DFT results

Compound  Symmetry  Method  Remark  Mixing enthalpy with respect to P42/mnm NaBr and P42/mnm NaCl [meV atom⁻¹]
Na$_2$BrCl  Cmmm  DFT (r2SCAN)  doubtful: the cell and its end members may not have kept one structure  1.151